Calculations on Cu3Ti4O12 (Im-3) with DFT (r2SCAN) yield a CIELAB lightness L* of 59, a colour parameter a* of 2, a b* (CIELAB color) of 6 and a C* (CIELAB color) of 6.

Calculations on MgCu8In3 (P3m1) with DFT (r2SCAN) yield a CIELAB lightness L* of 89, a colour parameter a* of -1, a b* (CIELAB color) of 4 and a C* (CIELAB color) of 4.

Calculations on La2CoCuC (P4/mmm) with DFT (r2SCAN) yield a CIELAB lightness L* of 79, a colour parameter a* of -3, a b* (CIELAB color) of 9 and a C* (CIELAB color) of 9.

With DFT (r2SCAN), we obtain for BaRhSn2 (Cmcm) a CIELAB lightness L* of 68, a colour parameter a* of 0.00, a b* (CIELAB color) of -3 and a C* (CIELAB color) of 4.

With DFT (r2SCAN), we obtain for Ca6Si2Bi (Immm) a CIELAB lightness L* of 70, a colour parameter a* of 2, a b* (CIELAB color) of -10 and a C* (CIELAB color) of 11.

With DFT (r2SCAN), we obtain for CaLaMg2In2 (P-3m1) a CIELAB lightness L* of 78, a colour parameter a* of -3, a b* (CIELAB color) of 4 and a C* (CIELAB color) of 5.

With DFT (r2SCAN), we obtain for FeNiRh2 (I4/mmm) a CIELAB lightness L* of 89, a colour parameter a* of -1, a b* (CIELAB color) of 2 and a C* (CIELAB color) of 2.

With DFT (r2SCAN), we obtain for Sr4Ca3Sn3N2 (Cmmm) a CIELAB lightness L* of 69, a colour parameter a* of -1, a b* (CIELAB color) of 0.00 and a C* (CIELAB color) of 1.